Computed values

## w-Al$_{0.67}$Sc$_{0.33}$N(0001) capacitor (Mo(110) electrodes, shorted, V = 0), 8 cation planes thick, ordered alloy with zigzag chains of the rarer cation, bcc Mo strained to fit the film, abrupt single-domain model, with Hf in place of all the outermost cations at its top interface, polarized toward the top interface
r2SCAN+rVV10 results
remark: not checked against measurements
out-of-plane E-field in the film (negative if depolarizing): 0.9 MV/cm

## polar Pca2_1 Hf$_{0.5}$Zr$_{0.5}$O$_2$(001) slab between the (110) faces of two molybdenum electrodes shorted together, 8 cation planes thick, ordered alloy, bcc Mo strained to fit the film, abrupt single-domain model, polarization counted from cubic fluorite, with Ta in place of all the outermost cations and 1/2 O added for each outermost cation at its top interface, polarized toward the top interface
TASK on r2SCAN+rVV10 geometries results
remark: not checked against measurements
out-of-plane E-field in the film (negative if depolarizing): -1.2 MV/cm

## polar Pca2_1 Hf$_{0.5}$Zr$_{0.5}$O$_2$(001) slab between the (110) faces of two tungsten electrodes shorted together, thickness 8 cation layers, ordered alloy, bcc-W strained to the film's in-plane lattice, single domain, abrupt interfaces, cubic fluorite as the polarization reference, top interface enriched by 1/2 H per outermost cation, polarization pointing down
RPBE on r2SCAN+rVV10 geometries results
remark: not checked against measurements
out-of-plane E-field in the film (negative if depolarizing): 1.5 MV/cm

## zero-bias junction of w-Al$_{0.67}$Sc$_{0.33}$N(0001) with Ti-terminated TiN(111) on both sides, 8 cation planes, ordered alloy, zigzag minority-cation chains, rock-salt TiN matched to film, abrupt, single domain, Ta-for-metal swap in the first electrode plane at the top interface, polarized away from the top interface
TASK on r2SCAN+rVV10 geometries results
remark: not checked against measurements; the electrode is strained by up to 5.6%; an electrode reconstructed
out-of-plane E-field in the film (negative if depolarizing): 6.1 MV/cm